DFT results

trigonal MnNiTe$_2$(10$\bar{1}$0) surface (P$\bar{3}$m1), 10.4-Å-thick slab | MS2 (remark: doubtful) | net magnetization: 0.80 Bohr magnetons per atom
monoclinic Na$_2$PS$_3$(110) surface (C2/m), 16.7-Å-thick slab | PBEsol | valence band maximum below the vacuum level: 4.97 eV
rhombohedral K$_4$ZnCSe (R3m) | PBE (remark: doubtful) | mean density of states in a window of roughly ±0.2 eV centred on E$_F$: 0.082 states/eV per atom
HfTiGe2Si2 (C2), (100) surface, 8.7 Å film | PBE | mean density of states in a window of roughly ±0.2 eV centred on E$_F$: 0.484 states/eV per atom
orthorhombic TaIrTe$_4$ (tantalum iridium telluride) (Pmn2$_1$), isolated sheet, 2 ML | r²SCAN+D3(BJ) | workfunction: 4.51 eV
trigonal ordered Ga$_{0.5}$Al$_{0.5}$N (P3m1), C$_{N}$ center (site 8 of 8), 12.5% C-doped | PBE | lattice parameter a: 3.168 Å | lattice constant c: 20.91 Å | ⟨d⟩ from the doped site to its 4 NNs: 2.027 Å | volume change per atom: 1.469 %
monoclinic CuGaSSe(010) surface (Cc), 7.7-Å-thick slab | PBE | valence band maximum below the vacuum level: 5.23 eV
monoclinic BeCd$_4$Se$_2$Te$_3$(010) surface (Cm), 8.7-Å-thick slab | LDA | valence band maximum below the vacuum level: 5.73 eV